Computed values

Sc30Si19 [P-31m, trigonal] / r2SCAN / mean atomic volume: 19.6 Å3/atom
antifluorite lithium oxide(111) slab / r2SCAN / surface energy: 0.66 J m-2
Cs2RbGaO3 [C2/m] / G₀W₀@r2SCAN / lowest direct Eg^QP (G0W0 from r2SCAN): 4.95 eV / energy difference between the lowest direct and fundamental quasiparticle gaps (G₀W₀, r²SCAN starting point): 0.00 eV
Bi4Sb3Te [Pm, monoclinic] / r2SCAN+rVV10 / Wulff shape elongation: 1.08 / flatness of the Wulff construction: 1.07 / surface area fraction of the dominant form on the equilibrium crystal shape: 34 % / mean specific surface energy of the Wulff polyhedron: 0.40 J m-2 / nanoparticle formation energy (size 5 nm): 0.091 eV per atom / equilibrium crystal shape (ECS) sphericity Ψ: 0.91